First-principles data

r²SCAN+rVV10 predicts that an N atom (bonded to H and 2 C, and to Si of the surface; donating an H bond to N) of intact adsorbed HNMe2 on amorphous Si3N4 with 4.3 NH2 and 4.3 NH per nm² (coverage 0.86 per nm²) (remark: one small patch, and a learned potential made the glass; the surface is metastable, as it has a lower form) has a r(N-H) of 1.03 Å, a r(N-C) of 1.47 Å, a N–Si bond length to the surface of 2.12 Å, a hydrogen-bond distance from the donated H to the N acceptor of 1.99 Å and a vertical distance above the highest heavy atom of the adsorbate-free surface of 0.0 Å.

r²SCAN+rVV10 predicts that an N atom (in a molecule with no bond to the surface; bonded to H, N and C; donating an H bond to O) of intact adsorbed benzotriazole on am-SiO₂ with a surface concentration of 4.1 Si-CH₃ moieties per nm² (θ = 0.69 nm⁻²) (remark: one small patch, and a learned potential made the glass) has a r(N-H) of 1.01 Å, a N–N bond length of 1.35 Å, a r(N-C) of 1.36 Å, a hydrogen-bond distance from the donated H to the O acceptor of 2.19 Å and a vertical distance above the highest heavy atom of the adsorbate-free surface of -2.4 Å.